1. ZrO2 (P3121): DFT-PBE calculated band gap 4.65 eV [experiment: ZrO2 (phase not stated): band gap = 5.8 eV (indirect)]